First-principles data

Si-terminated fluorite NiSi₂(111)/C/Si-terminated fluorite NiSi₂(111) junction with 8 C atoms/nm², bottom layer named first, in-plane close-packed rows parallel, upper lead aligned with lower lead by r²SCAN (remark: an idealized interface; a lower structure may exist) -> mean Bader charge of the interlayer's C atoms -1.27 e, shortest carbon-silicon distance 1.81 Å, shortest carbon-nickel distance 1.88 Å
the Si-terminated fluorite CoSi2(111) / 3.3 C atoms per nm² / Si-terminated fluorite CoSi2(111) junction, listed from the bottom up, close-packed rows parallel, the two leads aligned by r²SCAN (remark: an idealized interface; a lower structure may exist) -> mean Bader charge of the interlayer's C atoms -2.09 e, shortest carbon-silicon distance 1.98 Å, shortest carbon-cobalt distance 3.32 Å